{"compound": "Hf2PdTe6", "space_group": "R-3", "method": "DFT-PBEsol", "compression modulus [GPa]": 22}
{"compound": "CaZnHgF6", "space_group": "Imm2", "method": "SevenNet-l3i5 (machine-learned potential)", "atomic volume [Å³ per atom]": 13.3}
{"compound": "LuRhPtAu", "space_group": "Pmmm", "method": "SCAN", "DOS near EF (about ±0.2 eV) [states/eV per atom]": 0.750, "Fermi-surface average of vF [10⁵ m/s]": 3.507}
{"compound": "Lu2InSn3O6", "space_group": "C2/m", "system": "-1% biaxial strain in the (010) plane", "method": "HSEsol+SOC", "atomic volume [Å³ per atom]": 15.8}
{"compound": "Hf3Te2", "space_group": "I4/mmm", "system": "+3% uniaxial strain parallel to [100]", "method": "SCAN+rVV10", "DOS near EF (about ±0.2 eV) [states/eV per atom]": 0.454, "total energy per atom referenced to zero strain [meV atom⁻¹]": 5.863, "σ (uniaxial, tension positive) [GPa]": 2.835}
{"compound": "Li2TaNbO6", "space_group": "Amm2", "system": "(001) biaxial strain, ε = -0.5%", "method": "PET-OMat-S (machine-learned potential)", "total energy per atom referenced to zero strain [meV atom⁻¹]": 0.320, "mean in-plane stress (negative in compression) [GPa]": -0.762}
{"compound": "In5NP2As2", "space_group": "R3m", "method": "DFT (LDA)", "remark": "doubtful: it includes the strain energy of another functional's geometry", "ΔHf [eV per atom]": -0.07}
{"compound": "RbIrS2", "space_group": "R-3m", "method": "DFT-PBEsol", "compression modulus [GPa]": 78}
{"compound": "Al2S2Se", "space_group": "Imm2", "method": "DFT-r2SCAN", "isotropic aggregate VS [km s⁻¹]": 2.863, "θD^el [K]": 332.9}
{"compound": "NaAgZnSiTe4", "space_group": "I-4", "method": "HISS", "atomic volume [Å³ per atom]": 31.3}
{"compound": "InGa3Al2P6", "space_group": "P3m1", "method": "BLYP", "ΔHf [eV per atom]": -0.54}
{"compound": "Au2B", "space_group": "Pnnm", "method": "DFT-r2SCAN", "atomic volume [Å³ per atom]": 15.5}
{"compound": "AgGeP", "space_group": "R3m", "method": "PET-OMat-S+D3(BJ) (machine-learned potential)", "lowest q = 0 optical phonon frequency ν_opt (minus sign if imaginary) [1/cm]": 61.06}
{"compound": "PdAgSn4", "space_group": "P4/mmm", "method": "DFT-HSE06", "DOS near EF (about ±0.2 eV) [states/eV per atom]": 0.367}
{"compound": "CoV", "space_group": "Pm-3m", "method": "DFT-PBEsol", "ΔHf [eV per atom]": -0.08}
{"compound": "Cu2BeSiS3Se", "space_group": "Cm", "method": "PET-MAD-S 1.6+D3(BJ) (machine-learned potential)", "Hill shear modulus [GPa]": 41.19, "polycrystalline Young's modulus (Hill) [GPa]": 107.0, "Poisson's ratio (Voigt–Reuss–Hill average)": 0.299, "longitudinal sound speed in the polycrystalline material [km s⁻¹]": 5.884, "isotropic aggregate VS [km s⁻¹]": 3.151, "θD^el [K]": 407.6}